First-principles data

- 3C-carborundum (No. 216), native Si interstitial (Si_i), 3C polytype, charge +3, spin 1/2, about C3v symmetry, nucleus: Si with 4 C at 1.81 to 2.01 Å and 1 Si at 2.40 Å, 2.4 Å from the atom with the most spin, mean of 3 alike: DD-PBE0 on HSE06 geometries (remark: the cell is far too small for this state) net spin on the atom (in its Voronoi cell) 0.027 electrons